Simulation summary

When NiPdGeSi (Pm) (at 3 GPa) is calculated with r²SCAN, the density of states within about 0.4 eV of the Fermi level is 0.264 states/eV per atom.
We ran SCAN on Ti₂NbHfO₈ (Cmm2) (remark: doubtful: the average over energy may be far from the value at the Fermi level itself, and can even change the other way) and found that its density of states within about 0.4 eV of the Fermi level is 0.296 states/eV per atom and its spin polarisation near the Fermi level is 68.49 %.
When VTiCrN₃ (P3m1) is calculated with PBE (remark: doubtful), the density of states within about 0.4 eV of the Fermi level is 0.826 states/eV per atom.
When RuCoSi₄ (I4₁/amd) is calculated with PW91, the density of states within about 0.4 eV of the Fermi level is 0.494 states/eV per atom.
When Zn₂Sc (I4₁/amd) is calculated with WC, the density of states within about 0.4 eV of the Fermi level is 0.650 states/eV per atom.
We ran r²SCAN on RbNi4In6 (P-6m2) (on the lattice of RbAu4In6) and found that its density of states within about 0.4 eV of the Fermi level is 0.654 states/eV per atom.
We ran r²SCAN on MnSb₂Se₄ (C2/m) (no spin) and found that its density of states within about 0.4 eV of the Fermi level is 0.952 states/eV per atom.
When Sn₂NiFe (P6/mmm) (at 12 GPa) is calculated with r²SCAN, the density of states within about 0.4 eV of the Fermi level is 0.491 states/eV per atom, the spin polarisation near the Fermi level is -4.64 % and the largest spin moment on one atom is 2.164 μB.